rev-vdW-DF2 gives Al(CH₃)₂F(ads) → Al(CH₃)F(ads) + CH₃(ads) on W(110) (remark: this method missed its lab check; no saddle, as the path falls straight to the products; the top lies below the separated reactants or products) an energy of the highest point on the proposed path relative to the gas-phase reactant of -2.00 eV. optB88-vdW//rev-vdW-DF2 gives the elementary step Si₂H₆* → SiH₃SiH₂* + H* on F-covered Ir(111) with 7.8 preadsorbed F atoms per nm² (1.03 nm² surface supercell) (remark: the same calculation in rev-vdW-DF2 missed its lab check on clean surfaces' barriers; no saddle was found on the path; a reactant or product has no intact minimum; further bonds break past the saddle) an energy of the highest point on the proposed path relative to the gas-phase reactant of -1.06 eV.